Calculated properties

Crystal, Symmetry, Method, Result, observed
Li3Cd, Pm-3m, DFT-r2SCAN, density 2.98 g/cc; energy above the lowest-energy combination of other phases 17 meV atom⁻¹; cohesive energy of the solid 1.60 eV atom⁻¹; density of states at the Fermi level 0.39 per eV per atom, -
Sc3S4, I4/mmm, DFT-r2SCAN, density 3.17 g/cc; energy above the lowest-energy combination of other phases 49 meV atom⁻¹; cohesive energy of the solid 5.57 eV atom⁻¹; density of states at the Fermi level 0.26 per eV per atom, -
Sc8CO7, Fm-3m, DFT-r2SCAN, density 4.47 g/cc; energy above the lowest-energy combination of other phases 36 meV atom⁻¹; density of states at the Fermi level 0.36 per eV per atom, -
NbGeAs, P4/nmm, DFT-r2SCAN, density 7.82 g/cc; energy above the lowest-energy combination of other phases 22 meV atom⁻¹; cohesive energy of the solid 4.90 eV atom⁻¹; density of states at the Fermi level 0.31 per eV per atom, -
Zr4Nb4Ni, I4/mmm, DFT-r2SCAN, density 7.66 g/cc; energy above the lowest-energy combination of other phases 87 meV atom⁻¹; cohesive energy of the solid 5.92 eV atom⁻¹; density of states at the Fermi level 1.51 per eV per atom, -
Tl3PbZrTe4I, P21/c, r²SCAN+rVV10, density 7.42 g/cc; energy above the lowest-energy combination of other phases 12 meV atom⁻¹; cohesive energy of the solid 3.43 eV atom⁻¹, -
Cr3VO6, R32, r²SCAN+U+rVV10, density 5.16 g/cc; energy above the lowest-energy combination of other phases 6 meV atom⁻¹, -
ZnGeO3, P1, DFT-r2SCAN, density 6.48 g/cc; energy above the lowest-energy combination of other phases 175 meV atom⁻¹; cohesive energy of the solid 4.37 eV atom⁻¹, -
K5Te, Pmmn, DFT-r2SCAN, density 1.41 g/cc; energy above the lowest-energy combination of other phases 98 meV atom⁻¹; cohesive energy of the solid 1.60 eV atom⁻¹; density of states at the Fermi level 0.47 per eV per atom, -
NaSrI2Br, Pnma, DFT-r2SCAN, density 4.19 g/cc; energy above the lowest-energy combination of other phases 28 meV atom⁻¹; cohesive energy of the solid 3.23 eV atom⁻¹, -
WBe2, P63/mmc, DFT-r2SCAN, density 10.76 g/cc; energy above the lowest-energy combination of other phases -100 meV atom⁻¹; cohesive energy of the solid 5.51 eV atom⁻¹; density of states at the Fermi level 0.12 per eV per atom, -
fluorite-type SnO2, -, DFT-r2SCAN, density 7.69 g/cc; cohesive energy of the solid 4.57 eV atom⁻¹, "SnO2 (P42/mnm): cohesive energy 1381.1 kJ/mol (atomisation enthalpy at 298 K); SnO2 (tetragonal, hexagonal or orthorhombic): density 6.95 g/cm³"